| crystal | space group | method | magnetic moment [μB per atom] |
|---|---|---|---|
| MgIrZn$_2$ | Fm$\bar{3}$m | r²SCAN | 0.00 |
| RbAuO2 | Pmn21 | r2SCANh | 0.00 |
| La$_2$Ni$_2$I | C2/m | r²SCAN | 0.00 |
| Li$_5$SbS | P4/mmm | r2SCANh | 0.00 |